Computed values

a regular C-C bond near the interface of SiO2 on the polar faces of 4H-SiC (model 4), 1.1 Å into the 4H-SiC from interface 1, the Si face, (0001), of 4H-SiC against SiO2 by TASK (remark: one site in one model; a metastable level in HSE06; the defect moves or rebonds away from this site; the same calculation in HSE06 missed its lab check) -> ε(+2/+1) − E_VBM, 4H-SiC 0.76 eV